When GeIn2Li2Se6 (Cc, #9) is calculated with r2SCAN+rVV10, the In 5s PDOS per atom integrated over occupied states is 1.0, the DOS-weighted average of E − E_VBM over occupied In 5s states is -5.53 eV, the In 5p PDOS per atom integrated over occupied states is 1.6, the Ge 4s PDOS per atom integrated over occupied states is 1.2, the DOS-weighted average of E − E_VBM over occupied Ge 4s states is -9.26 eV and the Ge 4p PDOS per atom integrated over occupied states is 2.3. We ran r2SCAN on NiSn2 (P-1, #2) and found that its Ni 3d PDOS per atom integrated over occupied states is 8.9, its occupied Ni 3d band centre relative to EF is -2.09 eV, its Sn 5s PDOS per atom integrated over occupied states is 1.6, its occupied Sn 5s band centre relative to EF is -7.16 eV, its Sn 5p PDOS per atom integrated over occupied states is 2.5 and its occupied Sn 5p band centre relative to EF is -3.55 eV. We ran r2SCAN on Ba8IrAg2Au (P2/m) and found that its Ba 5p PDOS per atom integrated over occupied states is 6.0, its occupied Ba 5p band centre relative to EF is -14.48 eV, its Ir 5d PDOS per atom integrated over occupied states is 8.9, its occupied Ir 5d band centre relative to EF is -2.01 eV, its Ag 4d PDOS per atom integrated over occupied states is 9.9 and its occupied Ag 4d band centre relative to EF is -5.19 eV. When Rb3AgMn2Br9 (P-3m1) is calculated with r2SCAN+U+rVV10, the Br 4p PDOS per atom integrated over occupied states is 5.6 and the occupied Br 4p band centre relative to EF is -2.23 eV.